According to HSE06, a (100) film of CoSe2 (about 9 Å thick) has a vacuum work function of 5.38 eV.
According to r²SCAN+SOC, a (101)-oriented surface of ZrTiSn (space group P4/nmm) (10.6 Å thick) has a vacuum work function of 2.84 eV.
According to PBEsol, a (100)-oriented surface of CrRh (space group Cmmm) (11.4 Å thick) has a vacuum work function of 4.88 eV.
At the rev-vdW-DF2 level, a (11-20)-oriented surface of Au2Sb (space group P6_3/mmc) (6.2 Å thick) shows a vacuum work function of 4.88 eV.
At the r2SCAN level, a (010)-oriented surface of ZrTiSiGe (space group Pm) (5.5 Å thick) shows a vacuum work function of 3.92 eV.
According to r²SCAN+rVV10, a (100)-oriented surface of Sc2MnGe2 (space group P4/mbm) (9.8 Å thick) (remark: not the ground state) has a vacuum work function of 3.40 eV.
At the PBEsol level, a (110)-oriented surface of TaNb2W3 (space group P4/mmm) (9.1 Å thick) shows a vacuum work function of 4.72 eV.
According to r2SCAN, a (010)-oriented surface of Mg2La3Au3Sn (space group Amm2) (13.1 Å thick) has a vacuum work function of 3.01 eV.